{"compound": "NH4LuCl4", "space_group": "C2/c", "method": "r²SCAN+rVV10", "m*_DOS (electrons) [m_e]": 7.1, "NC (300 K) [cm⁻³]": 4.7e+20, "energy separation to the next conduction band [eV]": 0.01, "effective hole mass [m_e]": 3.7, "mh* (DOS) [m_e]": 5.0, "300 K effective density of valence-band states NV [cm⁻³]": 2.8e+20}